Computed values

Ba5YO6 in C2/m, No. 12 by r2SCAN => K_0 82 GPa
V2Ru2Ge in I4/mmm, No. 139 by r2SCAN => K_0 244 GPa
Nb4CN3 in Pm-3m by r2SCAN => K_0 322 GPa
InSn2Br5 in I4/mcm, No. 140 by r2SCAN+rVV10 => K_0 19 GPa
La3ZrSb5 in P63/mcm, No. 193 by r2SCAN+rVV10 => K_0 66 GPa
Fe5Cu4 in I4/mmm, No. 139 by r2SCAN => K_0 157 GPa
lithium scandate in R-3m, No. 166 by r2SCAN => K_0 117 GPa
Ca3GaAs3 in Pnma, No. 62 by r2SCAN => K_0 50 GPa